PET-OMAD-S (machine-learned potential) predicts that YSc2GaN4 (Pmmm) has an energy of formation of -1.49 eV per atom.
PET-MAD-S 1.6 (machine-learned potential) predicts that NbWV2Si4 (Pmm2) (remark: doubtful: it relaxed to a cell whose proportions differ from the given one's by over 8%) has an energy of formation of -0.21 eV per atom.
WC predicts that ordered Sn0.375Ge0.25Si0.375 (P3m1) has an energy of formation of 0.16 eV per atom.
optB88-vdW predicts that SnCSi (P3m1) has an energy of formation of 0.65 eV per atom.
PET-MAD-S 1.6+D3(BJ) (machine-learned potential) gives HgZn2SeTe2 (Imm2) an energy of formation of -0.48 eV per atom.
r2SCAN meta-GGA gives HfTaWMo (Cmm2) an energy of formation of 0.06 eV per atom.
RPA@r²SCAN gives AuBS2 (I-42d) an energy of formation of -0.21 eV per atom.
r2SCAN meta-GGA gives Ba3RaPd2O6 (C2) an energy of formation of -2.16 eV per atom.
DFT-LDA predicts that LaHf3 (Cmmm) (remark: doubtful: it includes the strain energy of another functional's geometry) has an energy of formation of 0.25 eV per atom.
PET-OMAD-S (machine-learned potential) predicts that MgPbSSe (R3m) has an energy of formation of -0.92 eV per atom.
DFT (PBEsol) gives ordered Ge0.6875Sn0.3125 (P3m1) an energy of formation of 0.09 eV per atom.
HSE06 hybrid DFT gives ordered Si0.5Ge0.5 (Pnnm) (remark: doubtful: it includes the strain energy of another functional's geometry) an energy of formation of 0.02 eV per atom.
r2SCAN meta-GGA predicts that Ca2ZnO3 (Cc) has an energy of formation of -2.50 eV per atom.
SG4 gives Sn3Si4Ge2C3 (Cm) an energy of formation of 0.43 eV per atom.
vdW-DF3-opt1 gives Ti2WRh3 (P4/mmm) an energy of formation of -0.54 eV per atom.
DFT-LDA gives In5Al2Sb7 (I-4m2) (remark: doubtful: it includes the strain energy of another functional's geometry) an energy of formation of -0.09 eV per atom.
HSE06 hybrid DFT predicts that ordered Hf0.5Zr0.5Ga (Amm2) (remark: doubtful: it includes the strain energy of another functional's geometry) has an energy of formation of -0.66 eV per atom.
PET-OMat-S (machine-learned potential) gives Nb2VCN2 (Cm) an energy of formation of -0.85 eV per atom.
DFT-LDA predicts that Pt3Se4TeS (Cm) (remark: doubtful: it includes the strain energy of another functional's geometry) has an energy of formation of -0.40 eV per atom.
MS-B86bl predicts that L12 Co3Pt has an energy of formation of -0.14 eV per atom.
optB86b-vdW gives MgCd2Te3 (Pm) (remark: doubtful: it includes the strain energy of another functional's geometry) an energy of formation of -0.53 eV per atom.
r²SCAN+rVV10 predicts that Fe2Pd3Au (P4/mmm) has an energy of formation of -0.13 eV per atom.
DFT-LDA predicts that TaNbMn (Imma) (remark: doubtful: it includes the strain energy of another functional's geometry) has an energy of formation of 0.08 eV per atom.
HSE06 hybrid DFT predicts that LaY2TiO (P4/mmm) (remark: doubtful: it includes the strain energy of another functional's geometry) has an energy of formation of -1.00 eV per atom.
PET-OMat-S (machine-learned potential) gives ScAl4Sb3P2 (P1) an energy of formation of -0.34 eV per atom.
DFT (PBEsol) predicts that Ca2AgInS4 (Cm) has an energy of formation of -1.18 eV per atom.
DFT (PBEsol) gives BeZnSn2P2As2 (P1) an energy of formation of -0.18 eV per atom.
PET-OMAD-S (machine-learned potential) gives Ca2PtZn (Amm2) an energy of formation of -0.61 eV per atom.
HSE06 hybrid DFT predicts that YZrZn4 (F-43m) has an energy of formation of -0.26 eV per atom.
r2SCAN meta-GGA predicts that NiRhPt4Al6 (I4/mmm) has an energy of formation of -0.95 eV per atom.
DFT (PBEsol) gives Cd5HgSe4Te2 (P3m1) an energy of formation of -0.43 eV per atom.
HSE06 hybrid DFT gives Pb2ZnSn3S6 (C2/m) an energy of formation of -0.47 eV per atom.